Relaxed structures from a DFT study of Ta(NMe2)5 adsorbed on hydroxylated bixbyite In2O3(111), with 3.4 bridging OH per nm²

They can include metastable forms and reference structures, such as a clean host or a free molecule. Learned potentials proposed many of the starting structures, and made any amorphous part.

A slab (C10H42In48N5O78Ta), relaxed in r2SCAN+rVV10 with the first 49 atoms held:
184
Lattice="14.3236 0 0 -7.1618 12.4046 0 0 0 35" pbc="T T F"
H 4.276 0.312 5.001
H 11.913 3.546 5
H 5.291 8.563 5
H 0.086 6.326 5.257
H -1.729 9.163 5.256
H 1.632 9.319 5.257
O 4.125 0.157 5.938
O 12.12 3.493 5.937
O 5.232 8.755 5.94
O -0.043 6.332 6.211
O 1.694 9.202 6.211
O -1.659 9.272 6.21
O 3.449 5.996 6.622
O -3.696 6.417 6.621
O 0.241 12.394 6.621
O 8.838 3.029 6.812
O 5.363 3.233 6.812
O 7.277 6.14 6.812
O 10.528 0.131 6.859
O 2.008 3.218 6.858
O 8.942 9.053 6.859
In -1.904 5.331 7.169
In 3.492 8.091 7.17
In -1.595 11.385 7.169
In 3.666 1.933 7.328
In 7.031 1.986 7.265
In 10.812 2.209 7.328
In 9.084 5.096 7.264
In 5.364 5.319 7.264
In 7 8.26 7.328
In -0.003 8.269 7.389
In 1.7 5.216 7.525
In -3.497 8.32 7.525
In 1.79 11.269 7.525
In 0.347 2.245 7.673
In -5.394 10.978 7.673
In 5.04 11.583 7.672
O 1.87 0.644 7.817
O 12.826 1.298 7.816
O 6.782 10.46 7.818
O -0.257 4.351 8.133
O 3.517 10.007 8.134
O -3.268 10.448 8.133
O 5.279 0.783 8.196
O 11.002 4.181 8.196
O 5.197 7.437 8.195
O -1.653 7.294 8.305
O 1.667 7.327 8.305
O -0.021 10.185 8.306
O 7.289 2.25 9.339
O 5.426 4.94 9.335
O 8.713 5.21 9.326
O 10.543 1.844 9.527
O 7.46 8.216 9.523
O 3.47 2.353 9.554
O 1.945 4.881 9.712
O -3.902 8.275 9.685
O 1.951 11.646 9.691
O 0.291 2.021 9.849
O -5.558 11.13 9.842
O 5.259 11.642 9.84
In 2.05 0.858 10.16
In 5.4 1.294 10.21
In 12.531 1.341 10.171
In 10.504 4.041 10.21
In 5.604 7.078 10.182
In 6.886 10.188 10.165
In -0.003 4.136 10.323
In -3.575 10.323 10.304
In 3.574 10.334 10.309
In 7.147 4.142 10.358
In 1.776 6.931 10.446
In 8.748 1.2 10.462
In 3.797 4.216 10.531
In 8.917 6.982 10.461
In -2.055 7.389 10.454
In 0.261 10.494 10.456
O -0.283 6.257 10.78
O 1.892 9.021 10.776
O -1.6 9.524 10.773
O -3.267 12.371 10.927
O -1.928 3.38 10.958
O 5.197 9.031 10.95
O 6.856 0.055 11.135
O 10.843 5.927 11.122
O 3.79 6.436 11.075
O 5.542 3.082 11.386
O 8.87 3.331 11.371
O 6.999 6.033 11.384
O 1.64 0.936 12.3
O 12.623 0.912 12.294
O 7.188 10.487 12.302
O 9.11 0.838 12.461
O 0.288 3.964 12.502
O 9.041 7.488 12.463
O -3.869 10.182 12.478
O 3.601 10.667 12.473
O 3.263 4.193 12.643
O 1.559 6.958 12.818
O -1.852 7.611 12.794
O 0.367 10.2 12.794
In -0.334 6.038 12.957
In 2.111 9.107 12.955
In -1.762 9.669 12.959
In -1.681 3.029 13.133
In 5.388 9.455 13.108
In -3.657 12.303 13.084
In 3.672 6.199 13.19
In 7.134 12.394 13.233
In 7.32 0 13.331
In -3.655 6.335 13.326
In 1.844 2.818 13.443
In 8.964 2.954 13.444
In 10.823 0.172 13.453
In 5.263 3.185 13.465
In 7.335 6.309 13.452
In 8.764 9.3 13.472
O -2.011 5.04 13.751
O 3.812 8.2 13.796
O -1.776 11.584 13.791
O 3.743 1.812 13.901
O 7.057 2.129 13.896
O 8.975 5.046 13.895
O 5.506 5.271 13.893
O 10.871 2.256 14.019
O 6.923 8.308 14.036
O -0.07 1.897 14.346
O -5.503 11.378 14.389
O 5.442 11.427 14.398
O -4.09 8.119 14.689
O 1.921 11.874 14.686
H -0.191 6.483 15.216
H -0.061 2.085 15.322
H 1.508 5.868 15.268
H -5.445 11.5 15.345
O 1.99 3.625 15.44
H 5.522 11.335 15.354
H 2.948 3.574 15.553
H -4.162 8.007 15.641
H 1.869 12.027 15.634
H 1.94 1.126 15.903
C 0.711 6.309 15.864
H 12.102 2.452 16.054
H -1.517 4.076 16.084
H 1.019 7.325 16.165
H 3.599 0.821 16.42
H 4.741 4.808 16.372
C -1.658 3.167 16.669
H 13.341 0.599 16.822
C 2.563 0.93 16.775
N 0.372 5.479 16.967
N -0.379 2.615 17.106
H -1.598 6.236 17.05
H 3.463 6.787 17.077
H 4.429 3.251 17.193
H -4.894 12.36 17.211
C 4.428 4.335 17.325
H 12.014 3.411 17.524
C -0.618 1.275 17.619
Ta 1.362 3.734 17.557
N 2.412 1.983 17.744
N 3.127 4.803 17.748
C -0.724 6.071 17.703
C 3.188 6.23 17.99
H 0.287 0.854 18.053
H 5.214 4.59 18.052
H -0.443 7.054 18.114
H 2.228 6.605 18.343
H 12.924 1.272 18.394
H -1.038 5.436 18.528
H 4.181 1.383 18.734
H 3.953 6.473 18.744
C 3.135 1.645 18.954
H -1.052 3.202 19.378
H 2.687 0.773 19.456
N 0.913 3.95 19.509
H 3.137 2.476 19.655
C -0.338 3.542 20.124
H 2.746 4.767 20.13
C 1.768 4.521 20.536
H -0.79 4.375 20.681
H -0.176 2.728 20.846
H 1.32 5.433 20.958
H 1.898 3.816 21.37

A slab (C10H42In48N5O78Ta), relaxed in r2SCAN+rVV10 with the first 49 atoms held:
184
Lattice="14.3236 0 0 -7.1618 12.4046 0 0 0 35" pbc="T T F"
H 4.276 0.312 5.001
H 11.913 3.546 5
H 5.291 8.563 5
H 0.086 6.326 5.257
H -1.729 9.163 5.256
H 1.632 9.319 5.257
O 4.125 0.157 5.938
O 12.12 3.493 5.937
O 5.232 8.755 5.94
O -0.043 6.332 6.211
O 1.694 9.202 6.211
O -1.659 9.272 6.21
O 3.449 5.996 6.622
O -3.696 6.417 6.621
O 0.241 12.394 6.621
O 8.838 3.029 6.812
O 5.363 3.233 6.812
O 7.277 6.14 6.812
O 10.528 0.131 6.859
O 2.008 3.218 6.858
O 8.942 9.053 6.859
In -1.904 5.331 7.169
In 3.492 8.091 7.17
In -1.595 11.385 7.169
In 3.666 1.933 7.328
In 7.031 1.986 7.265
In 10.812 2.209 7.328
In 9.084 5.096 7.264
In 5.364 5.319 7.264
In 7 8.26 7.328
In -0.003 8.269 7.389
In 1.7 5.216 7.525
In -3.497 8.32 7.525
In 1.79 11.269 7.525
In 0.347 2.245 7.673
In -5.394 10.978 7.673
In 5.04 11.583 7.672
O 1.87 0.644 7.817
O 12.826 1.298 7.816
O 6.782 10.46 7.818
O -0.257 4.351 8.133
O 3.517 10.007 8.134
O -3.268 10.448 8.133
O 5.279 0.783 8.196
O 11.002 4.181 8.196
O 5.197 7.437 8.195
O -1.653 7.294 8.305
O 1.667 7.327 8.305
O -0.021 10.185 8.306
O 7.328 2.231 9.335
O 5.452 4.942 9.326
O 8.726 5.189 9.339
O 3.474 2.354 9.522
O 7.449 8.21 9.527
O 10.546 1.831 9.555
O 1.942 4.888 9.685
O -3.905 8.272 9.69
O 1.958 11.65 9.713
O 0.297 2.027 9.842
O -5.555 11.139 9.84
O 5.261 11.648 9.85
In 2.054 0.871 10.164
In 5.388 1.316 10.183
In 12.551 1.348 10.158
In 10.498 4.031 10.21
In 5.567 7.077 10.21
In 6.891 10.183 10.172
In 0.004 4.149 10.304
In -3.58 10.334 10.308
In 3.577 10.335 10.323
In 7.159 4.12 10.36
In 0.266 10.479 10.447
In 8.769 1.182 10.533
In 3.815 4.233 10.46
In 1.785 6.931 10.452
In 8.905 6.978 10.463
In -2.062 7.385 10.455
O -0.291 6.259 10.772
O 1.882 9.031 10.779
O -1.603 9.533 10.773
O -1.923 3.392 10.928
O -3.262 12.39 10.949
O 5.194 9.046 10.96
O 6.851 0.068 11.076
O 10.842 5.912 11.136
O 3.764 6.428 11.121
O 5.594 3.047 11.383
O 8.879 3.259 11.388
O 6.999 6.018 11.372
O 1.644 0.982 12.299
O 12.69 0.956 12.301
O 7.218 10.476 12.294
O 0.274 3.966 12.477
O 3.314 4.088 12.462
O 9.037 7.473 12.462
O -3.882 10.192 12.473
O 3.58 10.673 12.507
O 9.058 0.73 12.646
O 1.491 6.996 12.795
O -1.861 7.624 12.793
O 0.349 10.276 12.809
In -0.337 6.047 12.958
In 2.093 9.095 12.954
In -1.786 9.681 12.952
In -1.668 3.091 13.085
In 5.375 9.433 13.136
In -3.724 12.345 13.107
In 7.114 0.083 13.192
In -7.141 12.388 13.231
In 3.498 6.074 13.326
In 10.658 6.341 13.332
In 10.962 0.191 13.434
In 7.279 6.289 13.446
In 1.884 2.942 13.469
In 8.927 2.967 13.468
In 5.187 3.2 13.451
In 8.759 9.289 13.455
O -1.986 5.078 13.793
O 3.796 8.144 13.751
O -1.85 11.606 13.797
O 6.999 2.135 13.89
O 10.88 2.343 13.906
O 8.946 5.05 13.897
O 5.461 5.252 13.895
O 3.663 1.843 14.034
O 6.93 8.29 14.028
O 5.555 11.394 14.345
O 0.063 1.952 14.385
O -5.458 11.407 14.398
O 2.172 4.804 14.689
O -4.086 8.134 14.687
H 1.631 9.146 15.201
H 1.41 10.939 15.201
H -0.063 1.941 15.341
H 5.382 11.323 15.32
H -5.42 11.524 15.354
O 10.255 0.028 15.466
H 9.995 0.955 15.559
H 2.31 4.796 15.64
H -4.195 8.01 15.634
C 1.34 10.043 15.815
H 12.436 1.162 15.918
H 4.277 9.111 16.1
H 6.044 9.229 16.071
H 0.279 9.864 16.059
H 7.974 1.892 16.302
H 11.938 2.767 16.462
C 5.148 9.4 16.686
C 12.331 1.795 16.799
H 7.121 11.166 16.833
N 2.173 10.142 16.961
H -0.383 12.254 16.981
H 2.398 8.045 17.09
N 5.053 10.788 17.127
H -0.987 1.987 17.223
H 9.441 2.364 17.209
C 8.48 1.854 17.289
H 5.229 8.705 17.538
C 6.355 11.194 17.632
Ta 3.257 11.821 17.57
N 8.65 0.493 17.742
C 2.109 8.907 17.714
N 11.485 1.157 17.771
C 0.188 12.289 17.926
H 7.84 2.436 17.969
H 1.085 8.712 18.071
H 6.317 12.197 18.052
H 0.284 11.271 18.302
H 6.718 10.51 18.414
H 6.737 0.461 18.636
H 2.77 8.934 18.577
H 11.167 2.987 18.782
C 11.453 1.944 18.988
H 4.838 9.942 19.407
H 12.443 1.975 19.47
N 3.247 11.318 19.519
H 10.741 1.536 19.702
H 8.812 0.139 20.118
C 4.188 10.405 20.145
C 2.318 11.792 20.53
H 3.659 9.61 20.689
H 4.816 10.93 20.88
H 1.716 10.963 20.93
H 2.861 12.229 21.381

A slab (C10H42In48N5O78Ta), relaxed in r2SCAN+rVV10 with the first 49 atoms held:
184
Lattice="14.3236 0 0 -7.1618 12.4046 0 0 0 35" pbc="T T F"
H 4.276 0.312 5.001
H 11.913 3.546 5
H 5.291 8.563 5
H 0.086 6.326 5.257
H -1.729 9.163 5.256
H 1.632 9.319 5.257
O 4.125 0.157 5.938
O 12.12 3.493 5.937
O 5.232 8.755 5.94
O -0.043 6.332 6.211
O 1.694 9.202 6.211
O -1.659 9.272 6.21
O 3.449 5.996 6.622
O -3.696 6.417 6.621
O 0.241 12.394 6.621
O 8.838 3.029 6.812
O 5.363 3.233 6.812
O 7.277 6.14 6.812
O 10.528 0.131 6.859
O 2.008 3.218 6.858
O 8.942 9.053 6.859
In -1.904 5.331 7.169
In 3.492 8.091 7.17
In -1.595 11.385 7.169
In 3.666 1.933 7.328
In 7.031 1.986 7.265
In 10.812 2.209 7.328
In 9.084 5.096 7.264
In 5.364 5.319 7.264
In 7 8.26 7.328
In -0.003 8.269 7.389
In 1.7 5.216 7.525
In -3.497 8.32 7.525
In 1.79 11.269 7.525
In 0.347 2.245 7.673
In -5.394 10.978 7.673
In 5.04 11.583 7.672
O 1.87 0.644 7.817
O 12.826 1.298 7.816
O 6.782 10.46 7.818
O -0.257 4.351 8.133
O 3.517 10.007 8.134
O -3.268 10.448 8.133
O 5.279 0.783 8.196
O 11.002 4.181 8.196
O 5.197 7.437 8.195
O -1.653 7.294 8.305
O 1.667 7.327 8.305
O -0.021 10.185 8.306
O 7.313 2.251 9.326
O 5.462 4.963 9.339
O 8.723 5.231 9.335
O 10.543 1.832 9.522
O 3.484 2.347 9.527
O 7.46 8.219 9.554
O 1.945 4.888 9.69
O -3.911 8.277 9.713
O 1.953 11.643 9.685
O 0.288 2.025 9.84
O 5.252 11.65 9.841
O -5.561 11.138 9.85
In 2.055 0.878 10.173
In 5.406 1.284 10.21
In 12.538 1.344 10.164
In 10.485 4.009 10.183
In 5.578 7.077 10.209
In 6.876 10.197 10.158
In -0.003 4.138 10.308
In -3.582 10.336 10.323
In 3.562 10.335 10.304
In 7.172 4.141 10.359
In -2.051 7.396 10.447
In 8.746 1.188 10.461
In 3.823 4.224 10.463
In 1.792 6.927 10.455
In 8.911 7.004 10.532
In 0.261 10.486 10.453
O -0.298 6.251 10.774
O 1.882 9.024 10.773
O -1.606 9.519 10.78
O -1.942 3.386 10.949
O 5.181 9.044 10.927
O -3.274 12.381 10.96
O 6.869 0.047 11.123
O 10.835 5.901 11.076
O 3.778 6.435 11.136
O 5.607 3.054 11.372
O 8.884 3.322 11.383
O 7.057 6.061 11.387
O 12.646 0.934 12.298
O 1.637 1.014 12.295
O 7.145 10.512 12.3
O 9.121 0.827 12.463
O 0.271 3.949 12.472
O 3.329 4.091 12.462
O -3.877 10.17 12.507
O 3.585 10.66 12.477
O 9.158 7.481 12.643
O 1.485 6.982 12.793
O -1.918 7.571 12.813
O 0.352 10.199 12.795
In -0.334 6.019 12.953
In 2.088 9.091 12.959
In -1.768 9.671 12.955
In -1.672 3.008 13.107
In 5.314 9.415 13.084
In -3.701 12.344 13.137
In -0.001 0.028 13.231
In 10.69 6.121 13.192
In 3.498 6.061 13.332
In 0.147 12.398 13.327
In 5.233 3.16 13.445
In 8.673 9.398 13.435
In 10.829 0.162 13.47
In 1.895 2.942 13.455
In 8.954 2.893 13.451
In 7.285 6.249 13.467
O -1.97 5 13.796
O 3.753 8.147 13.792
O -1.796 11.622 13.754
O 7.04 2.105 13.895
O 8.97 4.995 13.89
O 5.473 5.224 13.897
O 6.85 8.251 13.905
O 3.674 1.859 14.027
O 10.891 2.252 14.034
O -5.492 11.518 14.346
O 0.007 1.976 14.397
O 5.434 11.484 14.385
O 2.155 4.801 14.686
O 1.91 11.885 14.689
H -2.999 8.145 15.227
H -1.576 9.26 15.201
H -5.348 11.406 15.322
H 5.506 11.38 15.341
H -0.113 1.952 15.353
O 9.178 8.862 15.463
H 2.317 4.768 15.633
H 8.497 8.184 15.562
H 1.848 12.002 15.641
C -2.196 8.564 15.832
H 7.095 10.19 15.914
H 3.246 0.647 16.076
H -1.495 7.755 16.098
H -2.904 11.598 16.099
H 8.778 5.936 16.32
H 5.961 8.939 16.431
C -3.601 12.195 16.688
H 1.027 0.567 16.847
C 6.598 9.764 16.785
N -2.711 9.255 16.96
H -3.192 5.968 17.053
H -1.026 10.525 17.066
N -4.741 11.397 17.129
H 7.602 6.962 17.191
H 5.921 10.528 17.218
C 8.532 6.402 17.297
H 4.117 0.215 17.541
Ta -4.709 9.325 17.569
C -5.756 12.302 17.642
C -1.622 9.851 17.704
N 9.603 7.258 17.756
N 7.573 9.342 17.755
H 8.351 5.564 17.987
C -3.533 6.461 17.981
H -0.933 9.081 18.086
H -6.592 11.752 18.07
H 1.811 0.561 18.422
H -2.717 7.077 18.358
H -1.989 10.428 18.55
H 10.599 5.656 18.707
H 6.145 8.131 18.737
C 6.905 8.895 18.962
H -3.879 11.645 19.399
N -4.282 9.581 19.521
H 6.384 9.727 19.462
H 7.614 8.466 19.667
H 9.768 7.59 20.134
C -3.962 10.855 20.141
C -4.245 8.548 20.543
H -3.012 10.795 20.691
H -4.733 11.143 20.87
H -3.233 8.444 20.96
H -4.909 8.808 21.381

A slab (C10H42In48N5O78Ta), relaxed in r2SCAN+rVV10 with the first 49 atoms held:
184
Lattice="14.3236 0 0 -7.1618 12.4046 0 0 0 35" pbc="T T F"
H 4.276 0.312 5.001
H 11.913 3.546 5
H 5.291 8.563 5
H 0.086 6.326 5.257
H -1.729 9.163 5.256
H 1.632 9.319 5.257
O 4.125 0.157 5.938
O 12.12 3.493 5.937
O 5.232 8.755 5.94
O -0.043 6.332 6.211
O 1.694 9.202 6.211
O -1.659 9.272 6.21
O 3.449 5.996 6.622
O -3.696 6.417 6.621
O 0.241 12.394 6.621
O 8.838 3.029 6.812
O 5.363 3.233 6.812
O 7.277 6.14 6.812
O 10.528 0.131 6.859
O 2.008 3.218 6.858
O 8.942 9.053 6.859
In -1.904 5.331 7.169
In 3.492 8.091 7.17
In -1.595 11.385 7.169
In 3.666 1.933 7.328
In 7.031 1.986 7.265
In 10.812 2.209 7.328
In 9.084 5.096 7.264
In 5.364 5.319 7.264
In 7 8.26 7.328
In -0.003 8.269 7.389
In 1.7 5.216 7.525
In -3.497 8.32 7.525
In 1.79 11.269 7.525
In 0.347 2.245 7.673
In -5.394 10.978 7.673
In 5.04 11.583 7.672
O 1.87 0.644 7.817
O 12.826 1.298 7.816
O 6.782 10.46 7.818
O -0.257 4.351 8.133
O 3.517 10.007 8.134
O -3.268 10.448 8.133
O 5.279 0.783 8.196
O 11.002 4.181 8.196
O 5.197 7.437 8.195
O -1.653 7.294 8.305
O 1.667 7.327 8.305
O -0.021 10.185 8.306
O 7.286 2.258 9.337
O 5.406 4.944 9.343
O 8.714 5.203 9.322
O 10.538 1.847 9.525
O 7.453 8.211 9.509
O 3.475 2.365 9.567
O 1.948 4.878 9.716
O -3.905 8.274 9.684
O 1.946 11.653 9.685
O 0.294 2.025 9.847
O -5.555 11.131 9.838
O 5.266 11.651 9.832
In 2.061 0.861 10.144
In 6.888 10.178 10.135
In 5.397 1.299 10.208
In 12.531 1.346 10.155
In 10.491 4.045 10.205
In 5.542 7.062 10.21
In -0.001 4.142 10.312
In -3.576 10.319 10.304
In 3.571 10.348 10.298
In 7.136 4.149 10.359
In 8.9 6.985 10.449
In -2.056 7.387 10.445
In 8.742 1.206 10.462
In 1.813 6.916 10.478
In 0.262 10.493 10.451
In 3.796 4.24 10.587
O -0.278 6.26 10.776
O 1.892 9.015 10.762
O -1.6 9.519 10.771
O -1.932 3.388 10.941
O 5.194 9.045 10.908
O -3.26 12.363 10.927
O 6.859 0.059 11.133
O 10.845 5.927 11.119
O 3.773 6.403 11.2
O 5.546 3.072 11.395
O 8.863 3.337 11.373
O 7.007 6.048 11.358
O 1.644 0.924 12.276
O 12.626 0.921 12.277
O 7.206 10.468 12.276
O 3.605 10.702 12.439
O 9.114 0.858 12.464
O 0.273 3.953 12.503
O 9.037 7.485 12.454
O -3.867 10.172 12.484
O 3.267 4.152 12.681
O -1.866 7.613 12.801
O 0.377 10.207 12.777
In -0.356 6.042 12.937
O 1.499 6.967 12.879
In 2.123 9.112 12.927
In -1.747 9.666 12.953
In -1.698 3.031 13.098
In 5.403 9.452 13.056
In -3.651 12.281 13.083
In 7.137 12.369 13.181
In 10.655 6.337 13.315
In 0.166 12.402 13.328
In 10.828 0.178 13.442
In 1.843 2.797 13.391
In 8.961 2.953 13.447
In 7.319 6.3 13.431
In 5.255 3.156 13.47
In 3.55 6.123 13.524
In 8.767 9.286 13.474
O -2.01 5.044 13.744
O 3.845 8.231 13.665
O -1.765 11.572 13.793
O 7.06 2.111 13.911
O 8.979 5.046 13.891
O 5.548 5.229 13.862
O 3.732 1.76 13.952
O 10.886 2.262 14.035
O 6.928 8.308 14.036
O -0.061 1.859 14.303
O -5.501 11.393 14.387
O 5.456 11.428 14.371
O -4.095 8.11 14.701
O 1.936 11.864 14.68
H -0.033 1.964 15.261
H 5.544 11.301 15.322
H -5.44 11.522 15.341
H 1.177 7.167 15.424
H 2.914 2.803 15.515
O 2.16 3.414 15.456
H 2.561 8.275 15.525
H -4.233 7.955 15.64
H 1.882 12.035 15.624
H -1.392 4.047 15.711
H 4.84 4.135 15.729
N 3.038 6.226 15.836
H 4.698 7.562 15.772
H -1.076 6.451 15.864
C 2.11 7.369 15.947
H 5.131 2.496 16.408
H 5.074 5.977 16.446
C 4.312 6.747 16.394
C 5.025 3.57 16.645
C -0.885 3.933 16.677
H -0.404 2.96 16.754
N 0.088 4.999 16.89
C -0.666 6.244 16.867
H 6.006 3.905 17.012
H 1.89 7.585 17.001
H 2.673 1.502 17.162
Ta 2.083 4.547 17.244
H -0.073 7.096 17.184
H 0.987 0.964 17.33
H -1.674 3.97 17.443
H 4.149 7.148 17.399
H -1.538 6.173 17.534
N 3.971 3.808 17.602
C 1.812 1.512 17.832
N 1.424 2.855 18.178
H 2.072 0.923 18.724
H 4.512 2.106 18.736
C 4.329 3.184 18.863
N 2.159 5.753 18.873
H -0.362 2.168 19.083
H 4.255 5.768 19.091
H 0.083 5.978 19.179
C 0.489 2.841 19.279
H 5.254 3.616 19.268
H 0.089 3.836 19.466
H 3.537 3.313 19.6
C 3.367 6.16 19.577
C 1.027 6.318 19.591
H 3.447 7.256 19.62
H 1.044 7.418 19.564
H 0.967 2.487 20.206
H 3.343 5.803 20.617
H 1.065 6.027 20.65

A slab (C10H42In48N5O78Ta), relaxed in r2SCAN+rVV10 with the first 49 atoms held:
184
Lattice="14.3236 0 0 -7.1618 12.4046 0 0 0 35" pbc="T T F"
H 4.276 0.312 5.001
H 11.913 3.546 5
H 5.291 8.563 5
H 0.086 6.326 5.257
H -1.729 9.163 5.256
H 1.632 9.319 5.257
O 4.125 0.157 5.938
O 12.12 3.493 5.937
O 5.232 8.755 5.94
O -0.043 6.332 6.211
O 1.694 9.202 6.211
O -1.659 9.272 6.21
O 3.449 5.996 6.622
O -3.696 6.417 6.621
O 0.241 12.394 6.621
O 8.838 3.029 6.812
O 5.363 3.233 6.812
O 7.277 6.14 6.812
O 10.528 0.131 6.859
O 2.008 3.218 6.858
O 8.942 9.053 6.859
In -1.904 5.331 7.169
In 3.492 8.091 7.17
In -1.595 11.385 7.169
In 3.666 1.933 7.328
In 7.031 1.986 7.265
In 10.812 2.209 7.328
In 9.084 5.096 7.264
In 5.364 5.319 7.264
In 7 8.26 7.328
In -0.003 8.269 7.389
In 1.7 5.216 7.525
In -3.497 8.32 7.525
In 1.79 11.269 7.525
In 0.347 2.245 7.673
In -5.394 10.978 7.673
In 5.04 11.583 7.672
O 1.87 0.644 7.817
O 12.826 1.298 7.816
O 6.782 10.46 7.818
O -0.257 4.351 8.133
O 3.517 10.007 8.134
O -3.268 10.448 8.133
O 5.279 0.783 8.196
O 11.002 4.181 8.196
O 5.197 7.437 8.195
O -1.653 7.294 8.305
O 1.667 7.327 8.305
O -0.021 10.185 8.306
O 7.314 2.246 9.327
O 5.45 4.944 9.326
O 8.718 5.211 9.327
O 10.552 1.843 9.526
O 3.478 2.342 9.525
O 7.448 8.216 9.526
O 1.94 4.881 9.692
O -3.911 8.278 9.689
O 1.959 11.645 9.69
O 0.289 2.021 9.85
O -5.562 11.14 9.849
O 5.263 11.646 9.848
In 2.055 0.874 10.17
In 5.415 1.283 10.205
In 12.534 1.344 10.173
In 10.502 4.048 10.206
In 5.565 7.069 10.204
In 6.886 10.184 10.17
In -0.002 4.138 10.315
In -3.585 10.332 10.311
In 3.575 10.335 10.311
In 7.16 4.133 10.365
In 8.761 1.198 10.461
In 3.818 4.217 10.46
In 1.787 6.924 10.457
In 8.9 6.985 10.463
In -2.064 7.391 10.453
In 0.265 10.485 10.453
O -0.301 6.248 10.773
O 1.898 9.023 10.768
O -1.614 9.53 10.765
O 5.195 9.035 10.95
O -3.267 12.384 10.949
O -1.935 3.385 10.954
O 6.877 0.052 11.127
O 10.837 5.929 11.134
O 3.771 6.419 11.13
O 5.596 3.042 11.373
O 8.887 3.331 11.376
O 6.994 6.03 11.377
O 12.644 0.94 12.319
O 1.649 0.979 12.317
O 7.18 10.484 12.318
O 9.137 0.853 12.465
O 0.264 3.946 12.498
O 3.326 4.067 12.465
O 9.019 7.486 12.466
O -3.885 10.2 12.493
O 3.613 10.66 12.487
O 1.499 6.966 12.777
O -1.874 7.622 12.803
O 0.353 10.197 12.762
In 2.1 9.096 12.95
In -1.773 9.69 12.943
In -0.35 6.034 12.951
In -1.698 3.05 13.116
In 5.356 9.409 13.111
In -3.676 12.345 13.11
In 14.318 0 13.216
In 7.332 0 13.315
In 3.498 6.054 13.32
In 10.648 6.343 13.327
In 8.964 2.95 13.448
In 5.233 3.165 13.445
In 7.281 6.285 13.45
In 10.825 0.164 13.477
In 1.892 2.932 13.467
In 8.746 9.297 13.466
O -2.006 5.056 13.781
O 3.772 8.145 13.788
O -1.782 11.616 13.771
O 7.049 2.123 13.881
O 8.957 5.047 13.896
O 5.465 5.236 13.896
O 6.905 8.297 14.045
O 3.676 1.836 14.053
O 10.889 2.259 14.056
O 0.03 1.939 14.409
O -5.499 11.405 14.41
O 5.458 11.462 14.412
O 1.891 11.838 14.642
O 2.184 4.782 14.718
O -4.122 8.123 14.707
H 0.004 8.193 14.757
H -0.111 1.946 15.362
H 5.513 11.334 15.365
H -5.419 11.515 15.364
H 1.549 8.626 15.543
H 2.463 4.694 15.635
H -4.268 7.975 15.646
H 1.751 11.785 15.601
H 0.9 6.987 15.697
C 0.624 8.053 15.664
H 3.738 9.493 16.086
H -2.157 9.717 16.066
H -1.871 7.518 16.202
H 7.874 1.232 16.262
H -2.771 11.351 16.305
H 6.481 0.158 16.379
H 3.293 11.121 16.637
N -0.086 8.473 16.845
C -2.524 10.411 16.82
C 7.293 0.607 16.95
C 3.504 10.108 16.972
C -1.212 7.588 17.081
H -3.46 10.002 17.237
H -0.86 6.569 17.296
H 2.988 7.569 17.277
H 9.868 0.813 17.551
H 4.416 10.13 17.592
N 0.969 11.994 17.578
H 6.859 1.282 17.702
N 2.391 9.557 17.714
H -1.808 7.932 17.926
N -1.538 10.624 17.856
Ta 0.42 10.069 17.987
C 2.747 8.208 18.14
H 4.795 0.113 18.323
C 9.241 0.245 18.256
H 1.932 7.74 18.693
H 3.636 8.226 18.786
C -2.055 11.588 18.817
H 2.712 11.926 18.769
H 8.87 0.965 19
H -2.937 11.184 19.336
H -1.304 11.837 19.568
N 0.359 9.657 19.93
H -1.658 9.068 19.976
H 2.375 10.13 20.292
C -0.8 9.146 20.64
C 1.49 9.798 20.832
H -0.593 8.152 21.06
H 1.722 8.841 21.32
H -1.07 9.805 21.477
H 1.269 10.525 21.625
